First-principles data

bare Co(0001) surface, surface Co atom (bonded to 9 Co, and to C of the adsorbate; 0.1 Å above the adsorbate-free surface's top heavy atom; one of 2 alike) beside reacted AlEt3 (split into C4H10Al (on Co) and C2H5 (on Co)), 1.19 nm⁻² coverage by r²SCAN ΔSCF on r²SCAN+rVV10 geometries (remark: its lab check passed, but had no case like this; its calibration, in a metal, may not carry over; other products may be lower; about the mean of a spin-split line) => Co 2p3/2 core-electron binding energy (CEBE) from E_F on a scale anchored to one measured line 778.39 eV
gas-phase reaction HCl + SiF(OSiH3)3 → HF + SiCl(OSiH3)3, second reactant: a molecular model of a fluoride; surface modeled: silica by transition-state theory with Eckart tunneling on PBE0-D3(BJ)//ωB97X-D3(BJ) (remark: not checked against measurements) => log10 of the high-pressure-limit rate constant (cm³ molecule⁻¹ s⁻¹) at 100 °C -35.7, log10 of the high-pressure-limit rate constant (cm³ molecule⁻¹ s⁻¹) at 200 °C -31.0, log10 of the high-pressure-limit rate constant (cm³ molecule⁻¹ s⁻¹) at 300 °C -27.9, log10 of the high-pressure-limit rate constant (cm³ molecule⁻¹ s⁻¹) at 400 °C -25.7
amorphous In-Ga oxide (In:Ga = 2:1), O atom (bonded to 1 In and 2 Ga; 3.11 Å from the defect) at interstitial H (charge +1; as a hydroxyl; nearest metals Ga at 2.4 Å, In at 2.7 Å, Ga at 2.8 Å, Ga at 3.0 Å and In at 3.2 Å) by LAK on r²SCAN geometries (remark: such values missed their lab check; a learned potential made the glass) => C_Q (e²qQ/h) of ¹⁷O 2.14 MHz
an O vacancy in amorphous Ga2O3, 180-atom sample no. 1 by HSE06 + transition-state theory with r²SCAN prefactors (remark: a learned potential made the glass; not checked against measurements; the highest saddle's energy is only estimated) => log₁₀(D / cm² s⁻¹) at 100 °C for E_F = E_CBM, including trapping at q = 0 -35.8, log₁₀(D / cm² s⁻¹) at 200 °C for E_F = E_CBM, including trapping at q = 0 -28.3, log₁₀(D / cm² s⁻¹) at 300 °C for E_F = E_CBM, including trapping at q = 0 -23.4, log₁₀(D / cm² s⁻¹) at 400 °C for E_F = E_CBM, including trapping at q = 0 -19.9
(101)-oriented alpha-cristobalite SiO2 with 4.9 Q3 Si-OH surface sites per nm², band of the bend of OH bonded to Si (the 3rd highest in wavenumber of 3 such; 3 modes per cell) at the reacting site after the step O-H* + Si(nPr)(OMe)3 → O-Si(nPr)(OMe)2* + MeOH, slab model with a cell area of 1.6 nm² by rev-vdW-DF2 (remark: not checked against measurements; the product may have lower forms) => integrated IR absorption intensity per cell, polarised along the surface normal 170 km/mol
gaseous AlMe3(NCMe)⁻, doublet, anion of: (acetonitrile)trimethylaluminium by ωB97X-D3(BJ) => zero-point energy 4.098 eV
amorphous Ga-Zn mixed oxide with a molar Ga-to-Zn ratio of 1:5, O atom (bonded to 1 Ga and 3 Zn at 1.85 to 2.05 Å), quenched sample no. 2, free of defects by DFT (r2SCAN) (remark: such values missed their lab check; a learned potential made the glass) => C_Q (e²qQ/h) of ¹⁷O -2.34 MHz, η_Q 0.54
wurtzite GaN with B on 6.25% of the cation sites, stress-free, one quasi-random Ga45B3N48 cell, single domain by DFT-PBEsol (remark: the same calculation in r2SCAN+rVV10 missed its lab check) => piezoelectric coefficient d33 2.3 pm/V, piezoelectric coefficient d31 -1.3 pm/V, piezoelectric coefficient d15 -2.7 pm/V, film piezoelectric modulus d33,f under substrate clamping, along c 1.71 pm/V
fluorine–technetium neutral-atom pair in isolation, spin treatment: unrestricted, state: lowest found by scalar-relativistic CCSD(T) (remark: unlike r2SCAN's) => N↑ − N↓ at 1.3 Å separation 0.00
free-standing (001) slab of polar orthorhombic (Pca21) Hf0.5Zr0.5O2 with 6 cation layers, polar axis along [001], Hf and Zr ordered in alternate layers, 1×2 supercell, OH⁻ and H⁺ adsorbed on the positive and negative faces respectively, 1 of each per 53 Å² by LDA on r²SCAN+rVV10 geometries (remark: not checked against measurements; includes the effect of the field from its faces' net charge; rough, as the bare film leaves this phase) => formation energy per pair of surface charges from the clean film and H2O (negative when energetically favoured) -1.813 eV
Ge(100)-(2×1), with one OH and one H on each dimer, and every OH on the same side of the row, band of the symmetric C-H stretch of CH3 bonded to N (mixed with the C-H stretch of CH2 bonded to C and N; 3 modes per cell) at the reacting site after the step O-H* + Hf(NEtMe)4 → O-Hf(NEtMe)3* + HNEtMe, 1.3 nm² cell by rev-vdW-DF2 (remark: the product may have lower forms) => intensity-weighted mean harmonic frequency 2854 cm-1
amorphous In-Ga oxide (In:Ga = 1:1), H atom (neighbours Ga at 1.64 Å (which has 4 O), In at 2.14 Å (5 O); nearest O at 2.49 and 2.56 Å) at an O vacancy holding one H (charge 0; as H on metal; the missing O was bonded to 1 In and 2 Ga; nearest metals In at 1.6 Å, Ga at 2.0 Å, Ga at 2.7 Å, Ga at 3.5 Å and In at 3.7 Å) by LAK on r²SCAN geometries (remark: a learned potential made the glass; this form is never the stable one in HSE06) => N_s↑ − N_s↓ in the atom's PAW sphere 0.004 electrons
clean TiN(100), C atom (bonded to 3 H and Si; one of 3 alike) of intact adsorbed SiMe3(OMe), 0.86 nm⁻² coverage by r²SCAN ΔSCF on r²SCAN+rVV10 geometries (remark: its lab check passed, but had no case like this; the hole is probably overscreened in this small cell) => C 1s core-electron binding energy (CEBE) from E_F on a scale anchored to one measured line 285.75 eV
In-Ga-Zn oxide (amorphous, 1:2:1 metal atomic ratio), O atom (bonded to 2 In and 2 Ga; to 2 In and 1 Ga without the defect; 1.76 Å from the defect) at interstitial H (charge -1; as a hydroxyl; nearest metals In at 2.5 Å, In at 2.6 Å, In at 2.6 Å, Ga at 2.9 Å and In at 3.0 Å) by LAK on r²SCAN geometries (remark: such values missed their lab check; a learned potential made the glass; it may ionize in a larger cell; metals trap two of the electrons, and in HSE06 such forms are almost never as stable as charge +1; includes a lasting rearrangement of the glass; the sign means little, as η is near 1) => C_Q (e²qQ/h) of ¹⁷O 1.90 MHz
hydroxylated monoclinic ZrO2 (-111) surface with a bridging OH density of 4.5 nm⁻², MoCl5 adsorbed on a full inhibitor layer of (dimethylamino)trimethylsilane (bound by SiMe3(NMe2) + H* → SiC3H9* + C2H7N; 3.0 per nm²), 1.33 nm² periodic slab model by r²SCAN+rVV10 (remark: not checked against measurements) => molecular adsorption energy, E(surface + molecule) − E(surface) − E(molecule) -0.42 eV
In-Ga-Zn oxide (amorphous, 1:1:2 metal atomic ratio), O vacancy (charge +1; the missing O was bonded to 1 Ga and 3 Zn; nearest metals Ga at 1.6 Å, Zn at 2.0 Å, Zn at 2.1 Å, Zn at 2.3 Å and Zn at 3.3 Å) by hybrid DFT (HSE06) (remark: not checked against measurements; a learned potential made the glass) => energy with respect to the mean of the two adjacent charge states (positive means this state is never stable) 0.68 eV
gas-phase dissociative ionization e⁻ + W(iPr)F5 → W(iPr)F4⁺ + F + 2 e⁻ by ωB97M-V//ωB97X-D3(BJ) (remark: not checked against measurements) => 0 K thermochemical threshold energy 12.31 eV
gaseous diethyltellurium (TeEt2), C atom (bonded to 2 H, C and Te; one of 2 alike), free molecule by PBEsol ΔSCF on r²SCAN+rVV10 geometries (remark: its lab check passed, but lacked some of these elements) => C 1s ionization potential (IP, relative to vacuum, aligned to one experimental line) 290.59 eV, C 1s chemical shift referenced to the carbon atom bonded to 4 H in the free CH4 molecule -0.25 eV
alpha-alumina, defect pair of an O vacancy defect and a C dopant on an O site, charge +1, spin 1/2, about C1 symmetry, nucleus: Al with 4 O at 1.77 to 2.03 Å and 1 C at 1.87 Å, 1.87 Å from the atom with the most spin by DD-PBE0 on HSE06 geometries => e²qQ/h of ²⁷Al -17.0 MHz, net unpaired spin inside the atomic Voronoi polyhedron 0.005 electrons
P21/c monoclinic phase of HfO2 with Y dopants at 6.25% of cation sites and charge-neutralizing O vacancies at 1.56% of sites, fully relaxed, single Hf30Y2O63 SQS by hybrid DFT (HSE06) => ε_r^S (static, mean) 16.9, ε_min^S (static, smallest principal value) 14.4, intermediate principal static κ at fixed strain 17.4, largest principal static dielectric constant at fixed strain 18.7
zinc-blende InP [F-43m], V on In's site, neutral, 2 unpaired electrons, 1e20 defects/cm³ by PBEsol (partly with r²SCAN force constants) + T-matrix and Boltzmann transport (remark: the same calculation in r2SCAN missed its lab check; leaves out scattering by the defect's spin or reorientation) => mode-averaged phonon scattering rate at 0.5 THz due solely to defect-induced mass disorder 0.018 ns⁻¹, mode-averaged phonon scattering rate at 1 THz due solely to defect-induced mass disorder 0.36 ns⁻¹, mode-averaged phonon scattering rate at 1.5 THz due solely to defect-induced mass disorder 3.2 ns⁻¹, mode-averaged phonon scattering rate at 2 THz due solely to defect-induced mass disorder 22 ns⁻¹, mode-averaged phonon scattering rate at 3 THz due solely to defect-induced mass disorder 30 ns⁻¹
gaseous WCpH, name: (cyclopentadienyl)hydridotungsten by B2GP-PLYP-D3(BJ)//ωB97X-D3(BJ) (remark: not checked against measurements; spin-contaminated) => vertical electron affinity 0.78 eV
baddeleyite-type hafnium oxide, defect pair of an O vacancy defect and an In dopant on a Hf site, charge +2, spin 1/2, on the O site with 3 Hf at a mean 2.08 Å, about C1 symmetry, nucleus: Hf with 7 O at 2.04 to 2.26 Å, 4.56 Å from the atom with the most spin by PBEsol on HSE06 geometries (remark: the isotropic part lacks core polarization) => ¹⁷⁷Hf isotropic hyperfine parameter a_iso 0.78 MHz, b(¹⁷⁷Hf) in A∥ = a + 2b 1.54 MHz
the reaction Rh(CH2CHCH2)(CO)2* + O* → Rh(CH2CHCH)(CO)2* + OH* on Rh(111) by r²SCAN+rVV10//rev-vdW-DF2 (remark: this method puts whole depositions too far uphill; the slab's lower magnetic state isn't used) => reaction energy for separately adsorbed reactants and products -0.03 eV